{"compound": "In4Sn3", "space_group": "R-3m", "method": "r2SCAN", "theoretical band gap [eV]": 0.00}
{"compound": "Sc2TeS2", "space_group": "Immm", "method": "GW (G0W0@r²SCAN)", "theoretical band gap [eV]": 1.99}